Calculated properties

r2SCAN run on CaPd3PbS2 [R-3m] finished: volume = 21 Å³ per atom
r2SCAN run on GaRhTi [#216] finished: volume = 17 Å³ per atom